formula & symmetry & theory & bulk modulus [GPa] \\
\hline
La3Ni2Sn3 & Cmcm & DFT-PBEsol & 74 \\
La2ZnO4 & P42/ncm & DFT-r2SCAN & 133 \\
SrHCl & P4/nmm & DFT-r2SCAN & 43 \\
B2C2Ca & I4/mcm & r2SCAN+rVV10 & 145 \\